First-principles data

Within vdW-DF3-opt2, B2Al2NP3 (#5) (remark: doubtful: the gap is so narrow that the bands may be inverted) is found to have a conduction-band effective mass of 0.27 m0.
the rubidium mercury indium fluoride RbHgInF6 (#149) was studied in HISS+SOC, where its conduction-band effective mass equals 0.70 m0.
the K-Mg-Bi compound KMg4Bi3 (#123) was studied in PBEsol (remark: doubtful), where its conduction-band effective mass equals 0.05 m0.
Within r²SCAN, the strontium magnesium selenide SrMg2Se3 (#71) is found to have a conduction-band effective mass of 0.19 m0.
CsRbSrS2O8 (#160) was studied in r²SCAN, where its conduction-band effective mass equals 0.48 m0.
BaSrAgAuO4 (P-1) was studied in r²SCAN, where its conduction-band effective mass equals 0.45 m0.
Within HSE06, ordered Ba0.5Sr0.5Te (#160) is found to have a conduction-band effective mass of 0.48 m0.
AuAl3As2Se2 (#115) was studied in PBEsol+U, where its conduction-band effective mass equals 0.07 m0.
Within PBEsol, Mg2SnSiP4 (#82) (remark: doubtful) is found to have a conduction-band effective mass of 0.59 m0.
Within HSE06, ordered Ge0.1Si0.9 (#160) is found to have a conduction-band effective mass of 0.26 m0.
Within LDA, the copper zinc iodide Cu2ZnI4 (#111) (remark: doubtful) is found to have a conduction-band effective mass of 0.22 m0.
Within PBEsol, LaAlSe2 (Pmn21) is found to have a conduction-band effective mass of 0.68 m0.
Within PBEsol, the potassium lithium yttrium iodide K2LiYI6 (#146) (remark: doubtful) is found to have a conduction-band effective mass of 1.79 m0.
Within BEEF-vdW, the magnesium cadmium zinc oxide Mg2CdZn2O5 (#166) is found to have a conduction-band effective mass of 0.23 m0.
Within PBEsol, KRb3AuICl2 (Pm) is found to have a conduction-band effective mass of 0.72 m0.
Within r²SCAN, Cs2Li2MgZnS4 (C222) (remark: doubtful) is found to have a conduction-band effective mass of 0.31 m0.